Computed values

HSE06 run on KLi6TaO6 [R-3m], neutral tantalum vacancy, periodic cell with 56 atoms finished: calculated widest gap near the Fermi level = 3.560 eV, calculated gap between filled and empty levels = 1.193 eV, net spin moment of the cell = 5 μB, largest spin moment on one atom = 0.706 μB
RS-DDH run on Na2MnSiSe4 [P-4], neutral silicon vacancy, periodic cell with 32 atoms finished: calculated widest gap near the Fermi level = 1.713 eV, calculated gap between filled and empty levels = 1.047 eV, net spin moment of the cell = 0.000 μB, largest spin moment on one atom = 4.058 μB
r2SCAN run on Ca3Al2P4 [C2/c], phosphorus-site arsenic (6-fold site), sublattice concentration 1/16 finished: calculated widest gap near the Fermi level = 1.538 eV, calculated gap between filled and empty levels = 1.538 eV
mBEEF run on BeLa3AlS7 [P63], aluminum-site germanium, sublattice concentration 1/4 finished: calculated widest gap near the Fermi level = 1.827 eV, calculated gap between filled and empty levels = 0.296 eV